HSE06 run on SrCa4S5 in C2/m finished: theoretical E_g^dir = 3.988 eV
HSE06 run on Zn₃Sr₂As₂O₂(100) slab in I4/mmm, 8.1 Å slab finished: theoretical E_g^dir = 1.185 eV
r2SCAN+D3(BJ) run on Zr₂HfS₃Se₃ in Cm finished: theoretical E_g^dir = 1.189 eV
HSE12s run on MgB2F8 in C2/m, sheet, 2 layers finished: theoretical E_g^dir = 11.10 eV
HISS run on In₂Sr₂O₅, (100)-oriented slab, about 14 Å thick, orientation given in the ordered crystal's axes, with lead in place of the outermost strontium finished: theoretical E_g^dir = 4.148 eV
HSE06 run on AuBa₂N₂(010) slab in C2/c, 4.3 Å slab finished: theoretical E_g^dir = 0.189 eV
sX-LDA run on Al₂Te₃ in Cc finished: theoretical E_g^dir = 1.951 eV [measured: Al2Te3 (wurtzite, P63mc): optical gap = 2.2 eV (300 K)]
HSE03 run on SnPb₄Te₅ in Immm finished: theoretical E_g^dir = 0.797 eV [measured: Pb0.8Sn0.2Te (alloy, Fm-3m): band gap = 0.21 eV (300 K, p-type, electrolyte contact, near-surface region, capacitance-voltage extrapolation)]
vdW-DF-cx run on Ga₂InTe₃ in C2/m finished: theoretical E_g^dir = 1.042 eV
GLLB-SC run on TiSiO₄ in Cmmm finished: theoretical E_g^dir = 2.961 eV
HSE06+D3 run on HgTeSe₂ in C2/m finished: theoretical E_g^dir = 1.225 eV
HSE06 run on Be₂LiNaP₂(112̄0) slab in P3̄m1, 7.3 Å slab finished: theoretical E_g^dir = 2.273 eV